r²SCAN predicts that an In atom (bonded to 6 O; 3.72 Å from the defect) at an O vacancy holding one H (charge -1; as H on metal; the missing O was bonded to 2 In and 1 Ga; nearest metals Ga at 1.6 Å, In at 1.6 Å, In at 2.8 Å, Ga at 3.2 Å and Zn at 3.5 Å) in amorphous phase of In-Ga-Zn-O with 2:1:2 cation stoichiometry (remark: such values missed their lab check, which had only other elements; a learned potential made the glass; it may ionize in a larger cell; metals trap two of the electrons, and in HSE06 such forms are almost never as stable as charge +1) has a ¹¹⁵In C_Q of 176 MHz and an electric field gradient asymmetry parameter of 0.72.
optB88-vdW//rev-vdW-DF2 predicts that the Ru(acac)3* → Ru(CH3C(O)CHC(CH2)O)(acac)2* + H* step on ruthenium (10-15) bearing 4.1 adsorbed CH3 per nm² (1.69 nm² cell, acac: acetylacetonate) (remark: the same calculation in rev-vdW-DF2 missed its lab check on clean surfaces' barriers; any barrier to entering the layer is left out) has an apparent activation barrier, referenced to the gas-phase reactant of -2.39 eV.